First-principles data

CaMnSnO4 (space group Imma), +1% uniaxial strain along [100] / DFT-PBE / net moment: 0.7 μB/atom
CoFe (space group Cmmm) / MS2 / net moment: 2.2 μB/atom; vs measured: CoFe (ordered CsCl type, Pm-3m): saturation moment per atom = 2.5 μB (298 K, atomically ordered, approximate value)